Computed values

According to r²SCANh, hcp Tm (remark: 4f moments left out) has a Tm spin moment of 0.39 μ_B. Measurements on it find an ordered moment of 7 μB (hexagonal, for Tm, neutron diffraction).